We ran optB86b-vdW on r2SCAN geometries on a substitutional cobalt impurity at the silicon site in orthorhombic TiSi (titanium monosilicide) (space group Pnma) and found that its Co site moment, m(Co) is 0 μB.